DFT results

Within MVS, tetragonal La2Ni4ZnGa3 in P-4m2 is found to have an average DOS within approximately ±0.2 eV of the Fermi level of 0.805 states/eV per atom.